First-principles data

We ran r2SCAN with spin–orbit coupling on electrons in SrMg2CrN4 in Pmn21 and found that its absolute Seebeck coefficient S(T = 600 K) at doping level N = 1e+18 cm⁻³ is -802 μV/K, its absolute Seebeck coefficient S(T = 600 K) at doping level N = 1e+19 cm⁻³ is -604 μV/K, its absolute Seebeck coefficient S(T = 600 K) at doping level N = 1e+20 cm⁻³ is -405 μV/K and its absolute Seebeck coefficient S(T = 600 K) at doping level N = 1e+21 cm⁻³ is -210 μV/K. We ran HSE06 with spin–orbit coupling on hole carriers in BaSrSe2O6 in #148 and found that its absolute Seebeck coefficient S(T = 600 K) at doping level N = 1e+18 cm⁻³ is 709 μV/K, its absolute Seebeck coefficient S(T = 600 K) at doping level N = 1e+19 cm⁻³ is 511 μV/K, its absolute Seebeck coefficient S(T = 600 K) at doping level N = 1e+20 cm⁻³ is 314 μV/K and its absolute Seebeck coefficient S(T = 600 K) at doping level N = 1e+21 cm⁻³ is 131 μV/K. When n-type conduction in AlCsCl4 in #62 is calculated with HSE06 with spin–orbit coupling, the absolute Seebeck coefficient S(T = 600 K) at doping level N = 1e+18 cm⁻³ is -472 μV/K, the absolute Seebeck coefficient S(T = 600 K) at doping level N = 1e+19 cm⁻³ is -277 μV/K and the absolute Seebeck coefficient S(T = 600 K) at doping level N = 1e+20 cm⁻³ is -110 μV/K. We ran r2SCAN with spin–orbit coupling on electrons in Y3AsO7 in Cmcm and found that its absolute Seebeck coefficient S(T = 600 K) at doping level N = 1e+18 cm⁻³ is -545 μV/K, its absolute Seebeck coefficient S(T = 600 K) at doping level N = 1e+19 cm⁻³ is -349 μV/K, its absolute Seebeck coefficient S(T = 600 K) at doping level N = 1e+20 cm⁻³ is -166 μV/K and its absolute Seebeck coefficient S(T = 600 K) at doping level N = 1e+21 cm⁻³ is -52 μV/K. When n-type conduction in 2H delafossite CuYO2 is calculated with HSE06 with spin–orbit coupling, the absolute Seebeck coefficient S(T = 600 K) at doping level N = 1e+18 cm⁻³ is -660 μV/K, the absolute Seebeck coefficient S(T = 600 K) at doping level N = 1e+19 cm⁻³ is -462 μV/K, the absolute Seebeck coefficient S(T = 600 K) at doping level N = 1e+20 cm⁻³ is -268 μV/K and the absolute Seebeck coefficient S(T = 600 K) at doping level N = 1e+21 cm⁻³ is -107 μV/K. We ran r2SCAN with spin–orbit coupling on holes in PrAuGe in P63mc (remark: The undoped crystal's own electrons and holes change the coefficient by 10 μV/K or more up to 10²¹ per cm³ at 300 K, up to 10²¹ at 600 K and up to 10²¹ at 900 K, and the second set's often at heavier doping and lower temperature too. Those values, of which some even have their sign reversed, hang on the overlap, and on giving electrons and holes the same relaxation time. r2SCAN can close a real gap. In the DFT code and without spin-orbit coupling, HSE06 gives these bands no gap) and found that its absolute Seebeck coefficient S(T = 600 K) at doping level N = 1e+18 cm⁻³ is -12 μV/K, its absolute Seebeck coefficient S(T = 600 K) at doping level N = 1e+19 cm⁻³ is -12 μV/K, its absolute Seebeck coefficient S(T = 600 K) at doping level N = 1e+20 cm⁻³ is -11 μV/K and its absolute Seebeck coefficient S(T = 600 K) at doping level N = 1e+21 cm⁻³ is 1 μV/K. When holes in Ba2MgSeO6 in Fm-3m is calculated with HSE06 with spin–orbit coupling, the absolute Seebeck coefficient S(T = 600 K) at doping level N = 1e+18 cm⁻³ is 819 μV/K, the absolute Seebeck coefficient S(T = 600 K) at doping level N = 1e+19 cm⁻³ is 620 μV/K, the absolute Seebeck coefficient S(T = 600 K) at doping level N = 1e+20 cm⁻³ is 422 μV/K and the absolute Seebeck coefficient S(T = 600 K) at doping level N = 1e+21 cm⁻³ is 226 μV/K. We ran HSE06 with spin–orbit coupling on hole carriers in GeS2O6 in #14 (remark: The holes are so heavy that they may hop rather than move in bands, which the calculation assumes) and found that its absolute Seebeck coefficient S(T = 600 K) at doping level N = 1e+18 cm⁻³ is 868 μV/K, its absolute Seebeck coefficient S(T = 600 K) at doping level N = 1e+19 cm⁻³ is 670 μV/K, its absolute Seebeck coefficient S(T = 600 K) at doping level N = 1e+20 cm⁻³ is 471 μV/K and its absolute Seebeck coefficient S(T = 600 K) at doping level N = 1e+21 cm⁻³ is 272 μV/K. We ran r2SCAN with spin–orbit coupling on hole carriers in TiGeO4 in #119 and found that its absolute Seebeck coefficient S(T = 600 K) at doping level N = 1e+18 cm⁻³ is 796 μV/K, its absolute Seebeck coefficient S(T = 600 K) at doping level N = 1e+19 cm⁻³ is 598 μV/K, its absolute Seebeck coefficient S(T = 600 K) at doping level N = 1e+20 cm⁻³ is 402 μV/K and its absolute Seebeck coefficient S(T = 600 K) at doping level N = 1e+21 cm⁻³ is 225 μV/K. When hole carriers in Bi4TeS5 in #12 is calculated with r2SCAN with spin–orbit coupling (remark: The undoped crystal's own electrons and holes change the coefficient by 10 μV/K or more up to 10¹⁸ per cm³ at 300 K, up to 10²⁰ at 600 K and up to 10²⁰ at 900 K, and the second set's often at heavier doping and lower temperature too. Those values, of which some even have their sign reversed, hang on the gap, and on giving electrons and holes the same relaxation time. r2SCAN usually makes a gap too narrow. HSE06 gives these bands a gap of 0.33 eV), the absolute Seebeck coefficient S(T = 600 K) at doping level N = 1e+18 cm⁻³ is -128 μV/K, the absolute Seebeck coefficient S(T = 600 K) at doping level N = 1e+19 cm⁻³ is 20 μV/K, the absolute Seebeck coefficient S(T = 600 K) at doping level N = 1e+20 cm⁻³ is 232 μV/K and the absolute Seebeck coefficient S(T = 600 K) at doping level N = 1e+21 cm⁻³ is 91 μV/K. When hole carriers in AlZnAg2F7 weberite is calculated with HSE06 with spin–orbit coupling (remark: The holes are so heavy that they may hop rather than move in bands, which the calculation assumes), the absolute Seebeck coefficient S(T = 600 K) at doping level N = 1e+18 cm⁻³ is 838 μV/K, the absolute Seebeck coefficient S(T = 600 K) at doping level N = 1e+19 cm⁻³ is 639 μV/K, the absolute Seebeck coefficient S(T = 600 K) at doping level N = 1e+20 cm⁻³ is 441 μV/K and the absolute Seebeck coefficient S(T = 600 K) at doping level N = 1e+21 cm⁻³ is 240 μV/K. We ran r2SCAN with spin–orbit coupling on n-type conduction in SnZnCu2Se3S in #8 (remark: The undoped crystal's own electrons and holes change the coefficient by 10 μV/K or more up to 10¹⁸ per cm³ at 300 K, up to 10¹⁹ at 600 K and up to 10¹⁹ at 900 K, and the second set's often at heavier doping and lower temperature too. Those values hang on the gap, and on giving electrons and holes the same relaxation time. r2SCAN usually makes a gap too narrow. HSE06 gives these bands a gap of 0.68 eV) and found that its absolute Seebeck coefficient S(T = 600 K) at doping level N = 1e+18 cm⁻³ is -72 μV/K, its absolute Seebeck coefficient S(T = 600 K) at doping level N = 1e+19 cm⁻³ is -118 μV/K and its absolute Seebeck coefficient S(T = 600 K) at doping level N = 1e+20 cm⁻³ is -110 μV/K. We ran HSE06 with spin–orbit coupling on n-type conduction in YSi3N5 in #19 and found that its absolute Seebeck coefficient S(T = 600 K) at doping level N = 1e+18 cm⁻³ is -768 μV/K, its absolute Seebeck coefficient S(T = 600 K) at doping level N = 1e+19 cm⁻³ is -570 μV/K, its absolute Seebeck coefficient S(T = 600 K) at doping level N = 1e+20 cm⁻³ is -372 μV/K and its absolute Seebeck coefficient S(T = 600 K) at doping level N = 1e+21 cm⁻³ is -179 μV/K. We ran r2SCAN with spin–orbit coupling on n-type conduction in orthorhombic SnCa2 (remark: The undoped crystal's own electrons and holes change the coefficient by 10 μV/K or more up to 10¹⁹ per cm³ at 600 K and up to 10²⁰ at 900 K, and the second set's often at heavier doping and lower temperature too. Those values hang on the gap, and on giving electrons and holes the same relaxation time. r2SCAN usually makes a gap too narrow. HSE06 gives these bands a gap of 0.37 eV) and found that its absolute Seebeck coefficient S(T = 600 K) at doping level N = 1e+18 cm⁻³ is -165 μV/K, its absolute Seebeck coefficient S(T = 600 K) at doping level N = 1e+19 cm⁻³ is -341 μV/K, its absolute Seebeck coefficient S(T = 600 K) at doping level N = 1e+20 cm⁻³ is -202 μV/K and its absolute Seebeck coefficient S(T = 600 K) at doping level N = 1e+21 cm⁻³ is -76 μV/K. We ran HSE06 with spin–orbit coupling on hole carriers in ZnCd2O3 in #44 and found that its absolute Seebeck coefficient S(T = 600 K) at doping level N = 1e+18 cm⁻³ is 756 μV/K, its absolute Seebeck coefficient S(T = 600 K) at doping level N = 1e+19 cm⁻³ is 557 μV/K, its absolute Seebeck coefficient S(T = 600 K) at doping level N = 1e+20 cm⁻³ is 361 μV/K and its absolute Seebeck coefficient S(T = 600 K) at doping level N = 1e+21 cm⁻³ is 178 μV/K. When hole carriers in InLaTe2 in #38 is calculated with HSE06 with spin–orbit coupling, the absolute Seebeck coefficient S(T = 600 K) at doping level N = 1e+18 cm⁻³ is 163 μV/K, the absolute Seebeck coefficient S(T = 600 K) at doping level N = 1e+19 cm⁻³ is 311 μV/K and the absolute Seebeck coefficient S(T = 600 K) at doping level N = 1e+20 cm⁻³ is 142 μV/K. When holes in ZnGa4As4S in R3m is calculated with HSE06 with spin–orbit coupling, the absolute Seebeck coefficient S(T = 600 K) at doping level N = 1e+18 cm⁻³ is 474 μV/K, the absolute Seebeck coefficient S(T = 600 K) at doping level N = 1e+19 cm⁻³ is 281 μV/K, the absolute Seebeck coefficient S(T = 600 K) at doping level N = 1e+20 cm⁻³ is 131 μV/K and the absolute Seebeck coefficient S(T = 600 K) at doping level N = 1e+21 cm⁻³ is 50 μV/K. We ran r2SCAN with spin–orbit coupling on n-type conduction in NaSCN in #62 and found that its absolute Seebeck coefficient S(T = 600 K) at doping level N = 1e+18 cm⁻³ is -749 μV/K, its absolute Seebeck coefficient S(T = 600 K) at doping level N = 1e+19 cm⁻³ is -551 μV/K, its absolute Seebeck coefficient S(T = 600 K) at doping level N = 1e+20 cm⁻³ is -354 μV/K and its absolute Seebeck coefficient S(T = 600 K) at doping level N = 1e+21 cm⁻³ is -169 μV/K. When hole carriers in InYO3 in #185 is calculated with r2SCAN with spin–orbit coupling, the absolute Seebeck coefficient S(T = 600 K) at doping level N = 1e+18 cm⁻³ is 805 μV/K, the absolute Seebeck coefficient S(T = 600 K) at doping level N = 1e+19 cm⁻³ is 607 μV/K, the absolute Seebeck coefficient S(T = 600 K) at doping level N = 1e+20 cm⁻³ is 409 μV/K and the absolute Seebeck coefficient S(T = 600 K) at doping level N = 1e+21 cm⁻³ is 211 μV/K. We ran HSE06 with spin–orbit coupling on holes in BaGa2O4 in Cc (remark: The holes are so heavy that they may hop rather than move in bands, which the calculation assumes) and found that its absolute Seebeck coefficient S(T = 600 K) at doping level N = 1e+18 cm⁻³ is 811 μV/K, its absolute Seebeck coefficient S(T = 600 K) at doping level N = 1e+19 cm⁻³ is 612 μV/K, its absolute Seebeck coefficient S(T = 600 K) at doping level N = 1e+20 cm⁻³ is 414 μV/K and its absolute Seebeck coefficient S(T = 600 K) at doping level N = 1e+21 cm⁻³ is 217 μV/K. When holes in Ge7Si9 in P1 is calculated with HSE06 with spin–orbit coupling, the absolute Seebeck coefficient S(T = 600 K) at doping level N = 1e+18 cm⁻³ is 556 μV/K, the absolute Seebeck coefficient S(T = 600 K) at doping level N = 1e+19 cm⁻³ is 362 μV/K, the absolute Seebeck coefficient S(T = 600 K) at doping level N = 1e+20 cm⁻³ is 187 μV/K and the absolute Seebeck coefficient S(T = 600 K) at doping level N = 1e+21 cm⁻³ is 59 μV/K. We ran r2SCAN with spin–orbit coupling on hole carriers in half-Heusler BiPdY (remark: The undoped crystal's own electrons and holes change the coefficient by 10 μV/K or more up to 10¹⁹ per cm³ at 300 K, up to 10²⁰ at 600 K and up to 10²⁰ at 900 K, and the second set's often at heavier doping and lower temperature too. Those values, of which some even have their sign reversed, hang on the gap, and on giving electrons and holes the same relaxation time. HSE06 gives these bands a gap of 0.12 eV) and found that its absolute Seebeck coefficient S(T = 600 K) at doping level N = 1e+18 cm⁻³ is -6 μV/K, its absolute Seebeck coefficient S(T = 600 K) at doping level N = 1e+19 cm⁻³ is 21 μV/K and its absolute Seebeck coefficient S(T = 600 K) at doping level N = 1e+20 cm⁻³ is 99 μV/K. When hole carriers in Ga4MgYb in #187 is calculated with HSE06 with spin–orbit coupling, the absolute Seebeck coefficient S(T = 600 K) at doping level N = 1e+18 cm⁻³ is -17 μV/K, the absolute Seebeck coefficient S(T = 600 K) at doping level N = 1e+19 cm⁻³ is -17 μV/K, the absolute Seebeck coefficient S(T = 600 K) at doping level N = 1e+20 cm⁻³ is -16 μV/K and the absolute Seebeck coefficient S(T = 600 K) at doping level N = 1e+21 cm⁻³ is -10 μV/K. When n-type conduction in IrNbSi in #62 is calculated with r2SCAN with spin–orbit coupling (remark: The undoped crystal's own electrons and holes change the coefficient by 10 μV/K or more up to 10²¹ per cm³ at 300 K, up to 10²¹ at 600 K and up to 10²¹ at 900 K, and the second set's often at heavier doping and lower temperature too. Those values, of which some even have their sign reversed, hang on the overlap, and on giving electrons and holes the same relaxation time. HSE06 gives these bands no gap), the absolute Seebeck coefficient S(T = 600 K) at doping level N = 1e+18 cm⁻³ is -2 μV/K, the absolute Seebeck coefficient S(T = 600 K) at doping level N = 1e+19 cm⁻³ is -2 μV/K, the absolute Seebeck coefficient S(T = 600 K) at doping level N = 1e+20 cm⁻³ is -2 μV/K and the absolute Seebeck coefficient S(T = 600 K) at doping level N = 1e+21 cm⁻³ is -7 μV/K. When hole carriers in TaGaO4 in #109 is calculated with HSE06 with spin–orbit coupling, the absolute Seebeck coefficient S(T = 600 K) at doping level N = 1e+18 cm⁻³ is 660 μV/K, the absolute Seebeck coefficient S(T = 600 K) at doping level N = 1e+19 cm⁻³ is 462 μV/K, the absolute Seebeck coefficient S(T = 600 K) at doping level N = 1e+20 cm⁻³ is 268 μV/K and the absolute Seebeck coefficient S(T = 600 K) at doping level N = 1e+21 cm⁻³ is 102 μV/K. When n-type conduction in Rb6Si2O7 in #14 is calculated with HSE06 with spin–orbit coupling, the absolute Seebeck coefficient S(T = 600 K) at doping level N = 1e+18 cm⁻³ is -475 μV/K, the absolute Seebeck coefficient S(T = 600 K) at doping level N = 1e+19 cm⁻³ is -280 μV/K and the absolute Seebeck coefficient S(T = 600 K) at doping level N = 1e+20 cm⁻³ is -110 μV/K. We ran r2SCAN with spin–orbit coupling on n-type conduction in RbGeCl3 in #11 and found that its absolute Seebeck coefficient S(T = 600 K) at doping level N = 1e+18 cm⁻³ is -742 μV/K, its absolute Seebeck coefficient S(T = 600 K) at doping level N = 1e+19 cm⁻³ is -544 μV/K, its absolute Seebeck coefficient S(T = 600 K) at doping level N = 1e+20 cm⁻³ is -349 μV/K and its absolute Seebeck coefficient S(T = 600 K) at doping level N = 1e+21 cm⁻³ is -181 μV/K. We ran HSE06 with spin–orbit coupling on hole carriers in SnLi2S3 in #15 and found that its absolute Seebeck coefficient S(T = 600 K) at doping level N = 1e+18 cm⁻³ is 754 μV/K, its absolute Seebeck coefficient S(T = 600 K) at doping level N = 1e+19 cm⁻³ is 556 μV/K, its absolute Seebeck coefficient S(T = 600 K) at doping level N = 1e+20 cm⁻³ is 359 μV/K and its absolute Seebeck coefficient S(T = 600 K) at doping level N = 1e+21 cm⁻³ is 171 μV/K. When n-type conduction in AlLaSrS4 in #11 is calculated with r2SCAN with spin–orbit coupling, the absolute Seebeck coefficient S(T = 600 K) at doping level N = 1e+18 cm⁻³ is -531 μV/K, the absolute Seebeck coefficient S(T = 600 K) at doping level N = 1e+19 cm⁻³ is -335 μV/K, the absolute Seebeck coefficient S(T = 600 K) at doping level N = 1e+20 cm⁻³ is -153 μV/K and the absolute Seebeck coefficient S(T = 600 K) at doping level N = 1e+21 cm⁻³ is -38 μV/K. When n-type conduction in GaY3S6 in #36 is calculated with r2SCAN with spin–orbit coupling, the absolute Seebeck coefficient S(T = 600 K) at doping level N = 1e+18 cm⁻³ is -683 μV/K, the absolute Seebeck coefficient S(T = 600 K) at doping level N = 1e+19 cm⁻³ is -484 μV/K, the absolute Seebeck coefficient S(T = 600 K) at doping level N = 1e+20 cm⁻³ is -289 μV/K and the absolute Seebeck coefficient S(T = 600 K) at doping level N = 1e+21 cm⁻³ is -109 μV/K. When hole carriers in SnTiSr2O6 in #12 is calculated with r2SCAN with spin–orbit coupling, the absolute Seebeck coefficient S(T = 600 K) at doping level N = 1e+18 cm⁻³ is 788 μV/K, the absolute Seebeck coefficient S(T = 600 K) at doping level N = 1e+19 cm⁻³ is 589 μV/K, the absolute Seebeck coefficient S(T = 600 K) at doping level N = 1e+20 cm⁻³ is 392 μV/K and the absolute Seebeck coefficient S(T = 600 K) at doping level N = 1e+21 cm⁻³ is 202 μV/K. When n-type conduction in InNi2Zr2Sb in #122 is calculated with r2SCAN with spin–orbit coupling (remark: The undoped crystal's own electrons and holes change the coefficient by 10 μV/K or more up to 10¹⁸ per cm³ at 600 K and up to 10¹⁹ at 900 K, and the second set's often at heavier doping and lower temperature too. Those values hang on the gap, and on giving electrons and holes the same relaxation time. HSE06 gives these bands a gap of 0.58 eV), the absolute Seebeck coefficient S(T = 600 K) at doping level N = 1e+18 cm⁻³ is -401 μV/K, the absolute Seebeck coefficient S(T = 600 K) at doping level N = 1e+19 cm⁻³ is -449 μV/K, the absolute Seebeck coefficient S(T = 600 K) at doping level N = 1e+20 cm⁻³ is -262 μV/K and the absolute Seebeck coefficient S(T = 600 K) at doping level N = 1e+21 cm⁻³ is -93 μV/K.